{"compound": "TiWSi₂", "space_group": "Pmc2₁, No. 26", "method": "DFT (PBEsol)", "V/N [Å³/atom]": 14}
{"compound": "GaAl₅P₆", "space_group": "P31m, No. 157", "method": "DFT (PBE)", "V/N [Å³/atom]": 21}